Simulation summary

compound, space group, method, lowest optical phonon at the zone centre (negative if imaginary) [cm⁻¹]
NbV3C4, Pm-3m, DFT-PBEsol, 214.5